Computed values

RbGeCl3 (space group P21/m), (100) surface, 10.9 Å film by HSE06@PBE → ionization potential 6.5 eV
rutile germanium dioxide, (100) surface plane, 6.6 Å slab by PBE+D3 → ionization potential 8.5 eV
gold(III) oxide (Au2O3) (space group No. 43), (010) surface plane, 9.6 Å slab by r2SCAN → ionization potential 6.7 eV
boron arsenide (BAs) (space group No. 42), two-dimensional crystal, 4-layer stack by r2SCAN → ionization potential 4.8 eV